Calculated properties

Calculations on v_Zr⁰ (next to 2 Ge and 2 Si) in Zr₃GeSi [No. 12] (30-atom supercell, referenced to the pure elements) with DFT-HSE06 (remark: doubtful: it includes the strain energy of another functional's geometry) yield an E_f of 3.5 eV.
Calculations on Se_P in CaZn₂P₂ [No. 164] (on 1 of 12 sublattice sites) with MACE-MPA-0 (machine-learned potential) yield a substitutional energy of -0.5 eV.